Simulation summary

Task: estimate the DFT-LDA result for Mg₃CuO₄ in P2/m (remark: doubtful: it includes the strain energy of another functional's geometry).
Answer: E_f -2.27 eV atom⁻¹